Simulation summary

α-cristobalite SiO2(101) slab bearing 4.9 single silanols (≡Si-OH) per square nanometer of surface, band of the torsion of OH bonded to Si (one mode per cell) at the reacting site after the step O-HfCl(OH)2* + H2O → O-Hf(OH)3* + HCl (earlier: HfCl4 binds at O-H and loses Cl as HCl, then H2O replaces the grafted group's Cl with OH, releasing HCl (twice)), 1.6 nm² surface cell / r2SCAN+rVV10 (remark: such values missed their lab check in r2SCAN+rVV10; the product may have lower forms) / harmonic wavenumber 817 cm-1